Simulation summary

| compound | symmetry | method | result |
|---|---|---|---|
| LaLuTe$_{3}$ | Fddd | r2SCAN+rVV10 | density 6.42 g/cm³; energy above competing phases 82 meV/atom; cohesive energy 4.91 eV/atom |
| CaFeScO4 | P4122 | r2SCAN+U | volume 12.5 Å³/atom |
| Co$_{2}$Al$_{2}$S$_{5}$ | I$\bar{4}$ | r2SCAN+rVV10 | density 3.52 g/cm³; energy above competing phases 33 meV/atom; cohesive energy 4.55 eV/atom |
| TiNi$_{3}$Sb$_{4}$ | P3m1 | r2SCAN+rVV10 | formation energy -0.32 eV/atom |